Calculations on trigonal ZrNb₃Al₂C₂ (112̄0) (P3m1, #156) (7.8 Å film) with TM yield an E_vac − E_F of 3.36 eV.
Calculations on iridium replacing copper in chalcopyrite CuBSe₂ (I4̄2d, #122) (1 in 8) with HSE06 hybrid DFT (remark: doubtful) yield a theoretical maximum gap around the Fermi energy of 0.934 eV.
Calculations on orthorhombic MnFePt₃Ni₃ (Pmmm, #47) with DFT (PBEsol) yield a total magnetic moment per atom of 1.18 Bohr magnetons per atom.
With r2SCAN meta-GGA, we obtain for the (001) surface of La2HfZrPt2 (Ibam) (7.0 Å film) a N(E) within ~0.2 eV of E_F of 1.159 states/eV per atom.
Calculations on a two-dimensional (2D) nanosheet of rhombohedral InSb₂Se (R3m, #160) (3 layers) with HSE06+D3(BJ) (remark: doubtful) yield an E_vac − E_F of 5.38 eV.
With SevenNet-0 (machine-learned potential), we obtain for orthorhombic ordered Mg₀.₄Cd₀.₆O (Imm2, #44) a volume of 15.0 Å3/atom.
With WC, we obtain for Ta₄AlC₃ MAX phase a N(E) within ~0.4 eV of E_F of 0.318 states/eV per atom.
Calculations on tetragonal In₂GaTe₂Se (I4mm, #107) with HSE06 hybrid DFT yield a theoretical energy band gap of 0.00 eV.
With DFT (PBEsol), we obtain for tetragonal MgPd₈ (100) (I4/mmm, #139) (4.1 Å film) an E_vac − E_F of 4.68 eV.
Calculations on tetragonal Sc₂Cu₂Sn (P4/mbm, #127) with TM yield a N(E) within ~0.2 eV of E_F of 0.472 states/eV per atom.
Calculations on the neutral titanium vacancy (next to 8 Al and 4 Ti) in orthorhombic Ti₃Nb₃Al₁₀ (Cmmm, #65) (32-atom cell) with r²SCAN+rVV10 yield a N(E) within ~0.4 eV of E_F of 0.530 states/eV per atom.
Calculations on orthorhombic Cd₂Hg₄Zn₆Te₉Se₃ (Fmm2, #42) with MACE-MPA-0 (machine-learned potential) yield a bulk modulus K of 41 GPa.
With rVV10, we obtain for a two-dimensional (2D) nanosheet of α-zirconium(II) iodide (4 layers) (remark: doubtful: the gap is so narrow that the bands may be inverted) an electron band mass of 0.69 mₑ.
Calculations on gold replacing titanium in half-Heusler TiPtGe (F4̄3m, #216) (1 in 8) with rSCAN yield a theoretical maximum gap around the Fermi energy of 0.644 eV and a theoretical HOMO-LUMO gap of 0.000 eV.
With optB88-vdW, we obtain for monoclinic Ti₄TaRu (C2/m, #12) a N(E) within ~0.2 eV of E_F of 1.212 states/eV per atom.
Calculations on the (11-20) surface of Ba2AgAuAs2 (P-6m2) (9.1 Å film) with r2SCAN meta-GGA yield a surface energy per unit area of 0.74 J m⁻².
Calculations on sulfur replacing chlorine in trigonal Cs₂LiRhCl₆ (P3̄m1, #164) (1 in 18) with HSE06 hybrid DFT yield a theoretical maximum gap around the Fermi energy of 1.747 eV, a theoretical HOMO-LUMO gap of 1.747 eV, a cell spin magnetic moment of 1 μB and a max. atomic spin moment m_s of 0.525 μB.
Calculations on Te substituting for P (4-fold site) in LiP (P21/c) (1 in 32) with DD-PBE0 yield a theoretical maximum gap around the Fermi energy of 0.701 eV, a theoretical HOMO-LUMO gap of 0.701 eV, a cell spin magnetic moment of 1 μB and a max. atomic spin moment m_s of 0.225 μB.
Calculations on Al substituting for Pt (4-fold site) in La2Pt3HfGe4 (P-4m2) (8.33% Al) with HSE06 hybrid DFT yield a N(E) within ~0.4 eV of E_F of 0.257 states/eV per atom.
With PET-OMat-S (machine-learned potential), we obtain for tetragonal SrCo₂Sb₂ (I4/mmm, #139) an elastic stiffness constant C44 of 34.46 GPa, a Poisson's ratio (Voigt–Reuss–Hill average) of 0.278, a speed of sound (longitudinal, polycrystalline) of 3.956 km/s, a speed of sound (shear waves, polycrystal) of 2.194 km/s and a Debye temperature (elastic) of 261.9 K.
Calculations on neutral interstitial magnesium in trigonal SrMgPt₂Si₂ (P3̄m1, #164) (54-atom cell) with DFT (PBEsol) yield a N(E) within ~0.4 eV of E_F of 0.381 states/eV per atom.
With r2SCAN meta-GGA, we obtain for orthorhombic Pd₆NiAl₂ (Fmmm, #69) an a-axis length of 4.018 Å, a lattice constant b of 10.32 Å, a c lattice constant of 12.15 Å, a crystal density of 9.901 g/cm^3, a ⟨d_NN⟩ of 2.535 Å and a shortest interatomic distance d_min of 2.512 Å.
Calculations on the neutral silicon vacancy (site 3 of 3) in tetragonal Zr₂RhPt₃Si₄ (P4̄m2, #115) (40-atom cell) with HSE06 hybrid DFT yield a N(E) within ~0.4 eV of E_F of 0.261 states/eV per atom.
Calculations on iron replacing nickel in orthorhombic La₅Ni₂Al (Fmmm, #69) (1 in 8) with DFT-LDA (remark: doubtful: it includes the strain energy of another functional's geometry) yield a substitutional energy of 0.92 eV.